First-principles data

Within transition-state theory on optB88-vdW//r²SCAN+rVV10, MoO2Cl2 adsorbed on a full inhibitor layer of (dimethylamino)trimethylsilane (bound by SiMe3(NMe2) → SiC3H9* + C2H6N*; 0.7 per nm²) on dehydrated surface of amorphous SiO2 bearing strained, exposed Si centers and 1.4 free OH groups per square nanometer (A = 1.45 nm² per cell) (remark: not checked against measurements; one patch of a glass that a learned potential made; the slab has a lower form; with estimated vibrations) is found to have an Arrhenius activation energy for molecular desorption (400 °C) of 0.86 eV, a lg(k_des/s⁻¹), molecular desorption, T = 250 °C of 8.1, a lg(k_des/s⁻¹), molecular desorption, T = 400 °C of 10.0 and a lg(k_des/s⁻¹), molecular desorption, T = 550 °C of 11.2.